First-principles data

PBE predicts that a neutral Hf monovacancy in Hf3As2S3 [P-62m, hexagonal] (24-site supercell) has a DOS near E_F (about ±0.4 eV) of 0.159 states/eV per atom.

PBE+D3(BJ) predicts that a two-dimensional crystal of iridium(III) bromide (IrBr3) [C2/m, monoclinic] (2-layer) has an energy of cleavage of 0.27 J m-2.

PBEsol gives a (010)-oriented surface of TiTaAl4 [Amm2, orthorhombic] (t_film = 3.9 Å) a DOS near E_F (about ±0.2 eV) of 0.725 states/eV per atom.

WC predicts that a (110)-oriented surface of PbSn [Pmma, orthorhombic] (t_film = 11.8 Å) has a DOS near E_F (about ±0.2 eV) of 0.571 states/eV per atom.

Measurements on In2O3 (Ia-3) find an ionisation energy of 8.15 eV. PBE predicts that a (0001)-oriented surface of rhombohedral indium oxide (t_film = 7.4 Å) has an ionisation energy of 6.55 eV.

PBE gives a (001)-oriented surface of barium monosilicide (BaSi) [Cmcm, orthorhombic] (t_film = 8.3 Å) a surface formation energy of 0.54 J m-2.

PBEsol predicts that As on the Si site (site 2 of 2) in Ge5Si [P3m1, trigonal] (1 in every 6 substituted) has a substitutional energy of 0.38 eV.

PBEsol gives a (010)-oriented surface of PtPdGeSi [Pmc21, orthorhombic] (t_film = 12.2 Å) a calculated energy band gap of 0.00 eV.

PBE gives the (110) surface of TiTaRe2 [Fm-3m] (6.7 Å film) a DOS near E_F (about ±0.2 eV) of 1.171 states/eV per atom.

In the lab, HfN (Fm-3m) shows a work function of 3.7 eV. MS2 gives a (10-10)-oriented surface of hafnium nitride (HfN) [P63/mmc, hexagonal] (t_film = 5.5 Å) a work function of 3.90 eV.

PBEsol predicts that MgZnCd3O5 [Cm] has a V/N of 14.3 Å^3/atom.

PBEsol predicts that Al3GaN4 [P3m1] has a heat of formation of -1.29 eV atom⁻¹.